formula  space group  theory  result
Cu4Se3  Fd-3m  r²SCAN  unscreened plasma energy of the conduction electrons 2.05 eV; lowest plasmon frequency 1.80 eV; photon-energy span of the clear window above the plasmon 0.22 eV; solar absorptance of an opaque sample 51 %; visible light transmittance of a 10 nm film 74 %; mean imaginary dielectric constant ε₂ due to interband transitions at wavelengths of 800 to 2500 nm 32
NbFeCo  Imma  r²SCAN  unscreened plasma energy of the conduction electrons 3.55 eV; lowest plasmon frequency 19.91 eV; solar absorptance of an opaque sample 38 %; visible light transmittance of a 10 nm film 15 %; hyperbolic bandwidth 0.00 eV; mean imaginary dielectric constant ε₂ due to interband transitions at wavelengths of 800 to 2500 nm 51
TmPt₂B  P6₂22  r²SCAN  unscreened plasma energy of the conduction electrons 1.66 eV; minimum unscreened plasma energy over polarizations 1.33 eV; lowest plasmon frequency 12.41 eV; solar absorptance of an opaque sample 47 %; visible light transmittance of a 10 nm film 24 %; hyperbolic bandwidth 0.00 eV
Mn5B6  Cmmm  r²SCAN  unscreened plasma energy of the conduction electrons 3.50 eV; minimum unscreened plasma energy over polarizations 2.74 eV; solar absorptance of an opaque sample 44 %; visible light transmittance of a 10 nm film 24 %; hyperbolic bandwidth 0.00 eV; mean imaginary dielectric constant ε₂ due to interband transitions at wavelengths of 800 to 2500 nm 36
ScZrFeRh  P4mm  r²SCAN  unscreened plasma energy of the conduction electrons 3.43 eV; lowest plasmon frequency 12.61 eV; solar absorptance of an opaque sample 44 %; visible light transmittance of a 10 nm film 24 %; mean imaginary dielectric constant ε₂ due to interband transitions at wavelengths of 800 to 2500 nm 38
KLi₄Cu₃F₁₂  Im3̄  r²SCAN  unscreened plasma energy of the conduction electrons 0.16 eV; lowest plasmon frequency 22.66 eV; onset of interband transitions 3.24 eV; solar absorptance of an opaque sample 92 %; visible light transmittance of a 10 nm film 94 %; mean imaginary dielectric constant ε₂ due to interband transitions at wavelengths of 800 to 2500 nm 0.11
YPt2In  Amm2  r²SCAN  unscreened plasma energy of the conduction electrons 4.23 eV; minimum unscreened plasma energy over polarizations 2.58 eV; lowest plasmon frequency 11.06 eV; plasmonic figure of merit −ε′/ε″ at 633 nm 0.32; solar absorptance of an opaque sample 40 %; visible light transmittance of a 10 nm film 29 %
Y3RuRh2  Cmmm  r²SCAN  unscreened plasma energy of the conduction electrons 4.96 eV; minimum unscreened plasma energy over polarizations 4.89 eV; lowest plasmon frequency 11.43 eV; plasmonic figure of merit −ε′/ε″ at 633 nm 0.31; solar absorptance of an opaque sample 41 %; visible light transmittance of a 10 nm film 40 %
Pt₂Bi₃Te  P3̄m1  r2SCAN+rVV10  unscreened plasma energy of the conduction electrons 4.60 eV; minimum unscreened plasma energy over polarizations 3.98 eV; lowest plasmon frequency 16.91 eV; plasmonic figure of merit −ε′/ε″ at 633 nm 0.52; solar absorptance of an opaque sample 32 %; visible light transmittance of a 10 nm film 23 %
Sn₃Se  Pmm2  r2SCAN+rVV10  unscreened plasma energy of the conduction electrons 6.22 eV; minimum unscreened plasma energy over polarizations 6.02 eV; lowest plasmon frequency 14.86 eV; plasmonic figure of merit −ε′/ε″ at 633 nm 0.13; solar absorptance of an opaque sample 33 %; visible light transmittance of a 10 nm film 15 %
Sc₃AlC₄  Immm  r²SCAN  unscreened plasma energy of the conduction electrons 3.29 eV; minimum unscreened plasma energy over polarizations 3.05 eV; lowest plasmon frequency 9.25 eV; solar absorptance of an opaque sample 54 %; visible light transmittance of a 10 nm film 40 %; hyperbolic bandwidth 0.00 eV
Ti₂FeCo  P4/mmm  r²SCAN  unscreened plasma energy of the conduction electrons 4.85 eV; lowest plasmon frequency 15.81 eV; solar absorptance of an opaque sample 46 %; visible light transmittance of a 10 nm film 19 %; hyperbolic bandwidth 0.00 eV; mean imaginary dielectric constant ε₂ due to interband transitions at wavelengths of 800 to 2500 nm 18
Zn₈GaAl₂  C2/m  r²SCAN  unscreened plasma energy of the conduction electrons 10.48 eV; minimum unscreened plasma energy over polarizations 9.74 eV; lowest plasmon frequency 13.33 eV; plasmonic figure of merit −ε′/ε″ at 633 nm 2.8; solar absorptance of an opaque sample 10 %; visible light transmittance of a 10 nm film 17 %
Mg₂AgAu₄Zn  P4/mmm  r²SCAN  unscreened plasma energy of the conduction electrons 8.13 eV; minimum unscreened plasma energy over polarizations 7.71 eV; plasmonic figure of merit −ε′/ε″ at 633 nm 1.3; solar absorptance of an opaque sample 16 %; visible light transmittance of a 10 nm film 25 %; hyperbolic bandwidth 0.00 eV
Ba₃Pd₄Ag₂  C2/m  r²SCAN  unscreened plasma energy of the conduction electrons 3.51 eV; minimum unscreened plasma energy over polarizations 2.42 eV; lowest plasmon frequency 6.29 eV; solar absorptance of an opaque sample 55 %; visible light transmittance of a 10 nm film 37 %; hyperbolic bandwidth 0.00 eV
Ba4Rh2Ag5  P2/m  r²SCAN  unscreened plasma energy of the conduction electrons 2.94 eV; minimum unscreened plasma energy over polarizations 2.37 eV; lowest plasmon frequency 7.94 eV; solar absorptance of an opaque sample 50 %; visible light transmittance of a 10 nm film 34 %; hyperbolic bandwidth 0.00 eV
CaAu₆Zn₆  P6/mmm  r²SCAN  unscreened plasma energy of the conduction electrons 5.29 eV; minimum unscreened plasma energy over polarizations 4.92 eV; lowest plasmon frequency 10.86 eV; plasmonic figure of merit −ε′/ε″ at 633 nm 1.1; solar absorptance of an opaque sample 23 %; visible light transmittance of a 10 nm film 24 %
TaRu₆In₅  Cmmm  r²SCAN  unscreened plasma energy of the conduction electrons 4.28 eV; minimum unscreened plasma energy over polarizations 3.85 eV; lowest plasmon frequency 16.88 eV; solar absorptance of an opaque sample 48 %; visible light transmittance of a 10 nm film 24 %; hyperbolic bandwidth 0.00 eV
KMnTc2O8  P-3m1  r²SCAN  unscreened plasma energy of the conduction electrons 1.00 eV; minimum unscreened plasma energy over polarizations 0.37 eV; lowest plasmon frequency 0.76 eV; photon-energy span of the clear window above the plasmon 0.87 eV; solar absorptance of an opaque sample 82 %; visible light transmittance of a 10 nm film 90 %
MgAl11  P6/mmm  r²SCAN  unscreened plasma energy of the conduction electrons 9.83 eV; minimum unscreened plasma energy over polarizations 9.37 eV; lowest plasmon frequency 15.41 eV; plasmonic figure of merit −ε′/ε″ at 633 nm 2.9; solar absorptance of an opaque sample 8 %; visible light transmittance of a 10 nm film 9 %
BaMg₂In₃  P6₃/mmc  r²SCAN  unscreened plasma energy of the conduction electrons 4.46 eV; minimum unscreened plasma energy over polarizations 3.55 eV; lowest plasmon frequency 10.33 eV; plasmonic figure of merit −ε′/ε″ at 633 nm 0.85; solar absorptance of an opaque sample 28 %; visible light transmittance of a 10 nm film 28 %
Ba₂InGe₂  C2/m  r²SCAN  unscreened plasma energy of the conduction electrons 1.98 eV; minimum unscreened plasma energy over polarizations 1.84 eV; lowest plasmon frequency 10.64 eV; solar absorptance of an opaque sample 57 %; visible light transmittance of a 10 nm film 30 %; hyperbolic bandwidth 0.00 eV
La2Pt7  R-3m  r²SCAN  unscreened plasma energy of the conduction electrons 2.54 eV; minimum unscreened plasma energy over polarizations 2.38 eV; plasmonic figure of merit −ε′/ε″ at 633 nm 0.16; solar absorptance of an opaque sample 39 %; visible light transmittance of a 10 nm film 19 %; hyperbolic bandwidth 0.00 eV
Y₅Ag₄Zn  P4/mmm  r²SCAN  unscreened plasma energy of the conduction electrons 4.20 eV; minimum unscreened plasma energy over polarizations 3.76 eV; lowest plasmon frequency 11.56 eV; plasmonic figure of merit −ε′/ε″ at 633 nm 0.43; solar absorptance of an opaque sample 41 %; visible light transmittance of a 10 nm film 46 %